Calculated properties

| Crystal | Space group | Case | Functional | Remark | Result |
|---|---|---|---|---|---|
| Ca3Pd2 | R-3, No. 148 | - | vdW-DF-C09 | - | D(E) averaged from about 0.4 eV below to about 0.4 eV above EF 0.422 states/eV per atom |
| Mg2Pt5Sb | Pbam, No. 55 | neutral Mg-on-Sb antisite (Mg_Sb), 32-atom simulation cell, with respect to the elemental phases | DFT (LDA) | doubtful: it includes the strain energy of another functional's geometry | energy of formation -1.18 eV |
| α-PbO2-type SnO2 | - | Cd at the Sn position (Cd_Sn), 1 out of 8 | r2SCAN+D3(BJ)-ATM | - | M_tot per cell 2 μB; largest local magnetic moment (spin contribution) 0.291 μB |
| Mg14YMn | P-6m2 | - | MVS | - | D(E) averaged from about 0.4 eV below to about 0.4 eV above EF 0.417 states/eV per atom; DOS spin polarization near EF -10.04 %; largest local magnetic moment (spin contribution) 4.268 μB |